SevenNet-0 (machine-learned potential) gives BaV3O8 (P21/m) an average volume per atom of 14.3 Å³/atom. optB88-vdW predicts that Al2Cu2Hf2IrPt (P-4m2) has an average volume per atom of 15.7 Å³/atom. r2SCAN+D4 gives C2O4P4Se3 (C2/c) (remark: doubtful) a directional harmonic mean hole mass ⟨1/mh*⟩⁻¹ of 1.099 m_0. DFT (r2SCAN) predicts that dimagnesium silicide (Mg2Si) (Pnma) (ε_[001] = +1.6%, uniaxial) has a cell parameter a of 6.977 Å, a cell parameter along the b axis of 4.166 Å, a lattice parameter c of 8.108 Å, a crystal density of 2.162 g/cm^3, an average nearest-neighbor distance of 2.709 Å and a shortest center-to-vertex distance in the Si coordination polyhedron of 2.657 Å. In the lab, unstrained Mg2Si (fluorite, Fm-3m) shows a density of 1.94 g/cm³ (293 K).